{"formula": "(010)-oriented Ag1 Au1 surface", "sg": "#59", "case": "d_slab = 12.1 Å", "xc": "GGA-PBEsol", "average nearest-neighbor distance [angstrom]": 2.842, "vertical distance between the film's topmost and bottommost nuclei [angstrom]": 10.14, "minimum interatomic distance [angstrom]": 2.829}
{"formula": "Hf1 O8 Ti2 W1", "sg": "#25", "case": "In substitutional on Ti (site 1 of 2), 1 of 4 replaced", "xc": "WC", "remark": "doubtful: it includes the strain energy of another functional's geometry", "energy of substitution [eV]": 4.25}